Simulation summary

Compound  Space group  Method  Average distance from the Sb site to the atoms in its nearest-neighbour shell [Å]
Ba2BiSbO2Te3  Cm  DFT-r2SCAN  1.972